Calculated properties

r²SCAN+rVV10//rev-vdW-DF2 gives BH$_3$* on Cl-precovered Mo(321), 7.2 Cl nm⁻² (periodic surface cell of 1.11 square nanometres) (remark: the same calculation in rev-vdW-DF2 missed its lab check on clean surfaces; the layer rearranges into a higher form than its reference, and a lower one may exist) an adsorption energy E$_{ads}$ (negative = bound) of -2.61 eV and an adsorption energy penalty vs. the clean surface (positive = weaker binding) of 0.51 eV.

ωB97X-D3(BJ) predicts that the transition state of the gas-phase ligand exchange Ta(N(CH3)2)5 + Si2H6 → TaH(N(CH3)2)4 + CH3N(CH3)SiH2SiH3 (via the spin-singlet route) has an imaginary frequency magnitude of 91 cm-1, a length of the additional Ta-Si bond between the two reactants of 3.03 angstrom, a MBO of the extra Ta–Si bond between the two reactants of 0.18 and a Hirshfeld group charge Q of the atoms originating from the first reactant of 0.20 e.

HSE06 on r²SCAN geometries predicts that an O atom (neighbours Ga at 1.86 Å (which has 4 O), Zn at 2.01 Å (3 O), Zn at 2.05 Å (4 O), Zn at 2.15 Å (4 O); 2.57 Å from the defect) at an O vacancy with one H 3.9 Å away (charge -1; as H on metal; the missing O was bonded to 1 Ga and 3 Zn; the metals nearest to the vacant site are Zn at 1.5 Å, Zn at 1.6 Å, Zn at 1.8 Å, Zn at 2.0 Å and Zn at 3.3 Å) in amorphous Ga-Zn oxide (Ga:Zn = 1:2) (remark: such values missed their lab check; a learned potential made the glass; metals trap two of the electrons, and in HSE06 such forms are almost never as stable as charge +1) has a ¹⁷O quadrupole coupling constant (C_Q) of -2.65 MHz and a quadrupolar asymmetry parameter η$_Q$ of 0.23.

r²SCAN+rVV10 predicts that rock salt Al0.75Sc0.25N with Zn on 4.17% of the cation sites and Zr on 4.17% of the cation sites (stress-free, one quasi-random Al32Sc12Zr2Zn2N48 cell) has an effective coordination number around Zr of 5.9, an average bond length l$_{av}$ of Zr of 2.153 angstrom, an effective coordination number around N of 5.8 and an average bond length l$_{av}$ of N of 2.093 angstrom.

HSE06 hybrid DFT gives the nitrogen–vacancy complex (N$_\text{O}$–V$_\text{Y}$) in C-type yttria (charge -1, spin 1/2, on the Y site with 6 O at a mean 2.28 Å, about C1 symmetry, nucleus: Y with 6 O at 2.24 to 2.33 Å, 5.0 Å from the atom with the most spin) (remark: this charge is never the stable one; the isotropic part lacks core polarization) a ⁸⁹Y isotropic hyperfine coupling constant of -1.91 MHz and an anisotropic ⁸⁹Y hyperfine parameter b (A∥ = a + 2b) of -0.20 MHz.

r²SCAN on HSE06 geometries predicts that B on Ga's site next to interstitial F in wurtzite GaN (P63mc) (charge 0, spin 1/2, about Cs symmetry, nucleus: Ga with 4 N at 1.90 to 1.94 Å, 1.9 Å from the atom with the most spin, mean of 2 alike) (remark: the isotropic part lacks core polarization; in a test radical the isotropic part was over 25% off the all-electron value) has an isotropic hf interaction constant a of ⁶⁹Ga of -60.0 MHz and an axial hyperfine coupling constant b of ⁶⁹Ga (with A∥ = a + 2b) of 1.23 MHz.

r²SCAN+rVV10 predicts that single V atom on freestanding GaSe monolayer with one Se vacancy in the top Se layer (where the adatom comes to rest after approaching the upper face) has a Bader charge of V of 0.87 e, a Hirshfeld magnetic moment of V of 2.83 μ_B, a total spin magnetic moment of 3 μ_B, a minimum V–Ga separation of 2.51 angstrom and a minimum V–Se separation of 2.63 angstrom.

rev-vdW-DF2 predicts that the reaction Al(Me-amd)I* → AlI* + Me-amd* on Al-terminated NiAl(100) (Me-amd: N,N'-dimethylacetamidinate) (remark: this method puts whole depositions too far uphill) has an energy of reaction with all species adsorbed separately of -0.11 eV.

HSE06 hybrid DFT gives H_i near the HfO$_2$/GaAs(001) interface with Ga termination (5.4 Å into the GaAs from interface 2, the lower cation-terminated (001) face of GaAs against HfO2, bonded to 1 As + 1 Ga at charge +1, bonded to 1 Ga at charge -1) (remark: one site in one model; shallow levels aren't counted; its depth differs with its charge) a most stable defect charge state with the Fermi energy at the valence-band maximum of GaAs of 1 e and an equilibrium charge state with E$_F$ at the conduction band edge of GaAs of -1 e.

LAK on r²SCAN geometries predicts that an O atom (bonded to 3 Ga; 2.63 Å from the defect) at an O vacancy holding one H (charge -1; as H on metal; the missing O was bonded to 2 In and 1 Ga; nearest metals In at 1.9 Å, In at 1.9 Å, Ga at 1.9 Å, In at 3.3 Å and Ga at 3.5 Å) in a-InGaO (In:Ga = 1:2) (remark: such values missed their lab check; a learned potential made the glass; metals trap two of the electrons, and in HSE06 such forms are almost never as stable as charge +1) has a ¹⁷O quadrupole coupling constant (C_Q) of 4.61 MHz.

optB88-vdW//rev-vdW-DF2 gives the reaction of adsorbed HCOOH with adsorbed F to give adsorbed HCOO and adsorbed HF on Rh(111) pre-covered with 9.9 F atoms per nm² (periodic surface cell of 1.01 square nanometres) (remark: the same calculation in rev-vdW-DF2 missed its lab check on clean surfaces' barriers; an adsorbed state may be short-lived; only an estimate, as no saddle converged) a reverse activation barrier from the separately adsorbed products of 1.30 eV.

HSE06-D3(BJ)//r²SCAN+rVV10 with a ωB97M-V cluster correction gives the reaction O-H* + O-Al(OiPr)2* → (O)2Al(OiPr)* + iPrOH (later ligand exchange; following O-H* + Al(OiPr)3 → O-Al(OiPr)2* + iPrOH; the grafted Al is bonded to one O and one OH of the surface) on OH-terminated amorphous SiO$_2$ (4.1 OH nm⁻²) (computational cell spanning 1.45 nm^2) (remark: r2SCAN+rVV10 missed its lab check on barriers; one patch of a glass that a learned potential made) an activation energy of 0.19 eV, a reverse energy barrier from the product state before desorption of 0.40 eV and an effective barrier with desorption included (largest climb from any state to a later one along the reaction path) of 1.88 eV.